First-principles data

Ga-site vacancy with H added, near the interface of Si$_{3}$N$_{4}$ on the polar faces of Al$_{0.25}$Ga$_{0.75}$N, in the Al$_{0.25}$Ga$_{0.75}$N layer, 3.2 Å from its metal-polar (0001) boundary with Si$_{3}$N$_{4}$ (interface 1) by r²SCAN (remark: one site in one model; a metastable level in HSE06; the defect moves or rebonds away from this site; includes a wider rearrangement of the stack; the same calculation in HSE06 missed its lab check) → Et − Ev (+4/+3), Al0.25Ga0.75N 0.19 eV, Et − Ev (+3/+2), Al0.25Ga0.75N 0.07 eV
Ga on Si's site near the interface of SiO2 on the polar faces of Al0.25Ga0.75N, 5.8 Å into the amorphous SiO2 from interface 2, the N face, (000-1), of Al0.25Ga0.75N against SiO2, at a site bonded to 4 O by HSE (remark: one site in one model; a metastable level; includes a wider rearrangement of the stack; involves a charge at which the stack's own anions bond to each other; not converged with the cell's size; this method missed its lab check) → Et − Ev (+2/0), Al0.25Ga0.75N 0.75 eV